First-principles data

Compound; System; Method; Remark; Core-level Mo 3d5/2 binding energy (from the Fermi level, calibrated to one measured line) [eV]; Core-level Mo 3d5/2 binding-energy shift (relative to the substrate's own line) [eV]
Mo(110), with half a layer of O in threefold hollows (2×1); "surface Mo atom (bonded to 2 O and 10 Mo, and to Cl of the adsorbate; 1.2 Å below the adsorbate-free surface's top heavy atom; one of 2 alike) beside reacted HfCl4 (split into Cl3Hf (on Mo and O) and Cl (on Mo)), coverage 0.89 per nm²"; RPBE ΔSCF on r2SCAN+rVV10 geometries; "its lab check passed, but had no case like this; other products may be lower"; 228.26; 0.36